DFT results

| compound | symmetry | method | result |
|---|---|---|---|
| Li3CuGa4Si8O24 | P1 | r²SCAN | bulk modulus 115 GPa |
| Mn4GeSi | P4mm | r²SCAN | calculated band gap 0.00 eV |
| ZnBe2Se3 | Cc | r²SCAN | density 4.69 g/cm³; energy above competing phases 14 meV/atom; cohesive energy 3.67 eV/atom |
| Ba2As7I | P213 | r²SCAN | density 5.00 g/cm³; energy above competing phases -21 meV/atom; cohesive energy 3.36 eV/atom |